Calculated properties

formula	symmetry	system	method	result
Ti2Ta3Mo4	P-3m1	(11-20) surface	r2SCAN meta-GGA	O adsorption energy (r2SCAN) -2.838 eV
ordered MgTe₀.₇₅S₀.₂₅	No. 31	-	r²SCAN+rVV10	net magnetization 0.00 Bohr magnetons per atom